PBEsol gives Cr substituting for Fe in BaLa2FeS5 (space group I4/mcm) (1 in 4) (remark: doubtful: it relaxed to a cell whose proportions differ from the given one's by over 8%) a computed highest occupied to lowest unoccupied eigenvalue gap of 0.000 eV.
HSE06 predicts that tellurium-site arsenic (site 1 of 5) in Cd6 S1 Te5 (space group P3m1, trigonal) (1 out of 15) has a computed highest occupied to lowest unoccupied eigenvalue gap of 0.000 eV.
PBEsol predicts that a neutral arsenic vacancy (site 2 of 4) in ordered Ga0.8Al0.2As0.8Sb0.2 (space group R3m, rhombohedral) (30-atom supercell) has a computed highest occupied to lowest unoccupied eigenvalue gap of 0.000 eV.
HSE06 gives Nb4 O12 V1 (space group P1, triclinic) a computed highest occupied to lowest unoccupied eigenvalue gap of 2.974 eV and a maximum atom-resolved spin moment of 0.811 Bohr magnetons.
DD-r2SCANH gives bromine-site tellurium in ordered FrCl0.25Br0.75 (space group Pm-3m, cubic) (1 out of 12) a computed highest occupied to lowest unoccupied eigenvalue gap of 3.313 eV, a total magnetic moment per cell of 1 Bohr magnetons and a maximum atom-resolved spin moment of 0.581 Bohr magnetons.
PBEsol predicts that tellurium-site bismuth in ordered ZnSe0.75Te0.25 (space group Amm2, orthorhombic) (1 out of 4) has a computed highest occupied to lowest unoccupied eigenvalue gap of 0.000 eV.
HSE06 gives a neutral bismuth vacancy (site 3 of 4) in Bi4 Cd1 Ga4 S1 (space group Cm, monoclinic) (30-atom supercell) a computed highest occupied to lowest unoccupied eigenvalue gap of 0.000 eV.
HSE06+D3(BJ) gives selenium-site chlorine (site 1 of 3) in selenium monosulfide (space group P1, triclinic) (1 out of 12) a computed highest occupied to lowest unoccupied eigenvalue gap of 1.283 eV, a total magnetic moment per cell of 1 Bohr magnetons and a maximum atom-resolved spin moment of 0.409 Bohr magnetons.
PBEsol predicts that bismuth-site hafnium in Bi1 I1 Mn1 Se2 (space group C2/m, monoclinic) (1 out of 6) (remark: not the ground state) has a computed highest occupied to lowest unoccupied eigenvalue gap of 0.000 eV and a computed widest DOS gap near the Fermi level EF of 0.502 eV.
HSE06 gives neutral antisite phosphorus on the indium sublattice (site 2 of 6) in As1 In6 N4 P1 (space group P3m1, trigonal) (36-atom supercell) a computed highest occupied to lowest unoccupied eigenvalue gap of 0.078 eV and a maximum atom-resolved spin moment of 0.000 Bohr magnetons.
PBEsol gives scandium-site zirconium in a sheet of Sc1 Se2 (1 out of 12) a computed highest occupied to lowest unoccupied eigenvalue gap of 0.434 eV.
PBEsol+U predicts that oxygen-site nitrogen (site 2 of 3) in Al1 Fe1 Li2 O4 (space group Pmn2_1, orthorhombic) (1 out of 16) has a computed highest occupied to lowest unoccupied eigenvalue gap of 0.626 eV.
HISS predicts that Ge5 Mo1 N8 (space group Pmma, orthorhombic) (closely spaced dopants) has a computed highest occupied to lowest unoccupied eigenvalue gap of 0.000 eV.
r2SCAN+rVV10 gives a free-standing 2D crystal of Co1 Mn2 O6 a computed highest occupied to lowest unoccupied eigenvalue gap of 0.840 eV.
HSE06 gives the neutral lithium self-interstitial in Cr1 Li1 S2 (space group C2/m, monoclinic) (32-atom supercell) a computed highest occupied to lowest unoccupied eigenvalue gap of 0.000 eV, a total magnetic moment per cell of 0.999 Bohr magnetons and a maximum atom-resolved spin moment of 3.021 Bohr magnetons.
HLE16 predicts that Ti substituting for In in CuInTe2 (space group I-42d) (1 in 10) has a computed highest occupied to lowest unoccupied eigenvalue gap of 0.298 eV.
LDA predicts that ordered Ga0.375Al0.625As0.75Sb0.25 (space group Cm, monoclinic) has a computed highest occupied to lowest unoccupied eigenvalue gap of 0.000 eV.
HSE06 predicts that Mo substituting for Ga in rock-salt GaN (space group Fm-3m) (1 in 27) has a computed highest occupied to lowest unoccupied eigenvalue gap of 1.033 eV, a total magnetic moment per cell of 3 Bohr magnetons and a maximum atom-resolved spin moment of 1.929 Bohr magnetons.
r2SCAN gives Al substituting for Ga (next to 3 P and 1 Sb) in In2Ga4P3Sb3 (space group P3m1) (6.25% Al) a computed highest occupied to lowest unoccupied eigenvalue gap of 0.000 eV.
HSE06 gives Pt substituting for Ge in MgGeAs2 (space group I-42d) (1 in 8) a computed highest occupied to lowest unoccupied eigenvalue gap of 0.000 eV.
PBEsol gives sulfur-site antimony in Cd1 S4 Sc2 (space group Fd-3m, cubic) (x_Sb = 12.5%) a computed highest occupied to lowest unoccupied eigenvalue gap of 0.000 eV.
DD-RSH-CAM gives a neutral nitrogen vacancy in Ag3 C6 Cd1 N6 Rb1 (space group P312, trigonal) (34-atom supercell) a computed highest occupied to lowest unoccupied eigenvalue gap of 3.659 eV, a total magnetic moment per cell of 1 Bohr magnetons and a maximum atom-resolved spin moment of 0.616 Bohr magnetons.
sX-LDA gives indium-site rhenium in wolframite-type indium vanadate (space group P2/c, monoclinic) (1 out of 4) a computed highest occupied to lowest unoccupied eigenvalue gap of 0.983 eV, a total magnetic moment per cell of 4 Bohr magnetons and a maximum atom-resolved spin moment of 3.066 Bohr magnetons.
PBEsol gives neutral antisite tin on the silicon sublattice (next to 2 Ge, 1 Si and 1 Sn) in Ge3 Si6 Sn5 (space group P1, triclinic) (28-atom supercell) a computed highest occupied to lowest unoccupied eigenvalue gap of 0.045 eV.